Calculated properties

## Y3Al (space group Pm-3m)
PET-OMAD-S (machine-learned potential) results
longitudinal speed of sound in a polycrystal: 4.583 km/s
transverse speed of sound in a polycrystal: 2.812 km/s
elastic Debye temperature: 311.2 K

## Zr4C3P (space group Pm-3m)
DFT-r2SCAN results
longitudinal speed of sound in a polycrystal: 7.960 km/s
transverse speed of sound in a polycrystal: 4.837 km/s
elastic Debye temperature: 652.6 K

## ordered LiBa$_{0.75}$Sr$_{0.25}$P (space group C2/m, monoclinic)
DFT (LDA) results
longitudinal speed of sound in a polycrystal: 4.909 km/s
transverse speed of sound in a polycrystal: 2.977 km/s
elastic Debye temperature: 342.5 K

## AsBr3Sr3 (space group Pm-3m)
PET-OMAD-S+D3(BJ) (machine-learned potential) results
longitudinal speed of sound in a polycrystal: 3.840 km/s
transverse speed of sound in a polycrystal: 2.186 km/s
elastic Debye temperature: 226.8 K